Computed values

Calculations on Pt incorporated on the Ta sublattice in B-Ta2O5 with DD-RSH-CAM (remark: spin-orbit coupling matters here, and is left out; less sure for a partly filled d or f shell; an unsure finite-size correction; a charge may not be stable) yield a transition level above valence band (-4/-5) of 5.25 eV and a transition level below conduction band (-4/-5) of 0.39 eV.
With transition-state theory on r2SCAN+rVV10, we obtain for the reaction Se-Se + CH3OH → Se-OCH3 + H-Se of one molecule with one Se-Se bond in amorphous GeSe2 (at one 2.38 Å bond picked for a low transition state, with the attacked Se bonded to 1 Ge and 1 Se, and the leaving Se to 1 Ge and 1 Se at an angle of 96° to the bond) (remark: not checked against measurements; a learned potential made the glass; may be several orders of magnitude too high; a higher saddle may lie on the way; no tunnelling or back reaction) a log10 of the rate constant in s⁻¹ (once the molecule is beside the bond, 25 °C) of -20.1.
Calculations on the band of the Si-O stretch of O bonded to Ru and Si (one mode per cell) at the reacting site after the step O-H* + RuCp2 → O-Ru(C5H5)* + CpH on hydroxylated α-cristobalite SiO2(101) (single silanols, 4.9 OH/nm²) (supercell cross-section 1.6 nm²) with GGA-PBEsol (remark: not checked against measurements; the product may have lower forms; rough, from few k-points) yield an infrared intensity (per cell, summed over both in-plane directions) of 46 km/mol.
Calculations on the surface reaction Al(C2H5)3* + ZrF4* → Al(C2H5)3F* + ZrF3* on Al-terminated D0_23-ZrAl3(110) with r2SCAN+rVV10//rev-vdW-DF2 (remark: the same calculation in rev-vdW-DF2 missed its lab check; the barrier may be too low, as DFT didn't follow the whole path) yield an activation barrier from the separately adsorbed reactants of 1.72 eV.
With r²SCAN, we obtain for an added Zn atom in a-La2O3 (net charge 0, mean of per-cell minimum-energy sites) (remark: not checked against measurements; a learned potential made the glass; charge or spin leaves the guest in some cells; the glass settled further in some cells) a solution energy (against bulk Zn) of 1.22 eV and a solution energy (against a free Zn atom) of -0.26 eV.
With harmonic transition-state theory on RPBE//rev-vdW-DF2, we obtain for the elementary step SiH3Cl* → SiH3* + Cl* on the Ni/Si-terminated NiSi(111) surface precovered by 1.9 Me-amd nm⁻² (1.54 nm² cell, Me-amd: N,N'-dimethylacetamidinate) (remark: an adsorbed state may be short-lived; the saddle has no imaginary mode on a rigid slab; the layer rearranges into a higher form than its reference, and a lower one may exist; the search may have missed a lower arrangement of the layer; a lower path, on which other bonds change too, may exist; the barrier may be too low, as DFT didn't follow the whole path; getting through the layer probably has a higher barrier) a log10 of the forward rate constant in s⁻¹ (200 °C) of 5.2, a log10 of the forward rate constant in s⁻¹ (300 °C) of 6.2 and a log10 of the forward rate constant in s⁻¹ (400 °C) of 7.0.
With rev-vdW-DF2, we obtain for BH3 on Ir(211) in the presence of preadsorbed acac (1.6 ligands/nm²) (1.82 nm² cell, acac: acetylacetonate) (remark: this method missed its lab check on clean surfaces; a bond is so stretched that an adsorbate may be little more than its pieces; an adsorbed state may be short-lived; the layer has a lower arrangement that the search missed; the search may have missed a lower arrangement of the layer; the clean surface was searched harder than the layer; the clean surface's cell may differ in width) a change in adsorption energy from the clean surface (positive if weaker) of 0.45 eV.
With r2SCAN molecular dynamics, we obtain for one impact of a neutral 25 eV Cl atom on Si(100)-(2×1), with one Cl on each dimer atom (incident along the normal, on a line that passes 1.91 Å from Si 1.2 Å below the top and 0.14 Å from Si 2.5 Å below the top, slab at 0 K) (remark: the slab is thin for this impact; one trajectory, not a mean) a greatest depth of the Cl (below the host's highest atom, negative above it) of 2.58 Å.